InAlAsP (Pmm2) was studied in HSE06@PBE, where its theoretical widest gap near the Fermi level equals 1.785 eV and its theoretical gap between filled and empty levels equals 1.785 eV.
Within PBEsol, an Au dopant on a Ni site in Ni3Si (R-3m, rhombohedral) (doped with 4.17% gold and biaxially strained by +1.2% in the (111) plane) is found to have a lattice constant a of 4.953 Å, a lattice constant c of 6.025 Å, a mean distance from the doped site to its 12 nearest neighbours of 2.548 Å and a change in volume per atom of 1.281 %.